Computed values

We ran harmonic transition-state theory on RPBE//rev-vdW-DF2 on the reaction Al(CH3CH(CH2)CH3)3* → Al(CH3CH(CH2)CH3)2* + CH3CH(CH2)CH3* on Al-terminated RuAl(100) precovered with 1.2 chd per nm² (1.61 nm² cell, chd: 1,3-cyclohexadiene) (remark: the path may rise further; only an estimate, as no saddle converged; may be too fast, as any rise to the separated fragments isn't counted; the reactant is unbound in this method, so this means little) and found that its log10 k_fwd (s⁻¹) at 200 °C is 7.7, its log10 k_fwd (s⁻¹) at 300 °C is 8.4 and its log10 k_fwd (s⁻¹) at 400 °C is 8.9. When the reaction Al(N(CH3)2)2(MeCp)* → Al(N(CH3)2)(MeCp)* + N(CH3)2* on Al-terminated D023-ZrAl3(110) is calculated with harmonic transition-state theory on rev-vdW-DF2 (remark: this method missed its lab check on barriers), the log10 k_fwd (s⁻¹) at 200 °C is 8.1, the log10 k_fwd (s⁻¹) at 300 °C is 9.0, the log10 k_fwd (s⁻¹) at 400 °C is 9.7, the log10 of the reverse rate constant in s⁻¹ at 300 °C, per site at unit coverages is 2.2 and the log10 of the fraction of gas-phase collisions with the surface that lead to reaction at 300 °C is 0.0.